Computed values

Calculations on a free-standing 2D crystal of Ti$_2$ZrHfSe$_8$ (in-plane uniaxial ε = +1%, ⊥ shortest lattice translation) with TASK yield an electron affinity of 5.21 eV. With r²SCAN, we obtain for a sheet of Pb2SeTe an electron affinity of 3.36 eV. Calculations on an isolated sheet of Ga4TeSeS2 with HSE06+D3(BJ) (remark: doubtful) yield an electron affinity of 3.60 eV. With rev-vdW-DF2, we obtain for a sheet of GeBiSbSe4 an electron affinity of 5.01 eV. Calculations on a sheet of PtO2 (on the lattice of SnO2) with GGA-PBEsol (remark: doubtful) yield an electron affinity of 5.41 eV. With HLE17, we obtain for a free-standing 2D crystal of indium(III) chloride (InCl$_3$) (in the unit cell of InBr$_3$) an electron affinity of 6.20 eV. With r²SCAN, we obtain for a sheet of WMoO6 (+0.8% biaxial strain in its plane) (remark: doubtful) an electron affinity of 6.85 eV. Calculations on a free-standing 2D crystal of indium(III) iodide (InI$_3$) with HLE17 yield an electron affinity of 5.68 eV. Calculations on a free-standing 2D crystal of Hf$_4$Se$_3$Te$_5$ with r2SCAN+rVV10 yield an electron affinity of 4.77 eV. With GGA-PBEsol, we obtain for a free-standing 2D crystal of Hg$_6$TeS$_3$Se$_2$ (biaxially strained in plane by +1.6%) (remark: doubtful) an electron affinity of 4.96 eV. Calculations on a free-standing 2D crystal of Sn$_2$SeTe (biaxially strained in plane by -1%) with vdW-DF3-opt2 yield an electron affinity of 3.58 eV. With HSEsol, we obtain for a sheet of VCl3 (on the lattice of TiCl3) an electron affinity of 5.52 eV.